LDA predicts that a neutral aluminum-on-gallium antisite defect (AlGa) in ordered Al0.5Ga0.5N [P3m1] (36-atom supercell, referenced to the pure elements) has a formation energy of -1.88 eV.